Calculated properties

formula & space group & system & theory & EA [eV] \\
\hline
Na$_2$ZrTeO$_6$(11-20) surface & R-3 & 11.1-Å-thick slab & HSE06 & 3.48 \\